Simulation summary

DFT-PBEsol predicts that YScB2S6 in R-3 has a directional harmonic mean hole mass ⟨1/mh*⟩⁻¹ of 0.586 mₑ.